DFT results

Within HSE06 on a learned potential's paths, vacancy-mediated Te self-diffusion in tellurobismuthite (Bi₂Te₃) (ion charge: -2, path: the easiest) is found to have a diffusion barrier of 1.09 eV.
N incorporated on the O sublattice in tetragonal AgBiCr₂O₈ (I4̄) (at (x, y, z) = (0.13, 0.74, 0.83), Wyckoff 8g) was studied in r2SCAN with HSE06 band edges (remark: By its imaginary polar vibration the perfect crystal would distort at 0 K, and these numbers are for the undistorted form), where its ZPL (e⁻ capture at q = 0) equals 1.55 eV, its structural relaxation energy after a defect of charge 0 captures an electron equals 0.56 eV, its avg. phonon energy (e⁻ capture at q = 0) equals 60 meV, its Huang–Rhys factor (lower bound) for electron capture in the 0 charge state equals 9.4, its classical barrier for nonradiative electron capture in the 0 charge state equals 0.44 eV and its luminescence band maximum for radiative capture of an electron by the defect with charge 0 equals 0.99 eV.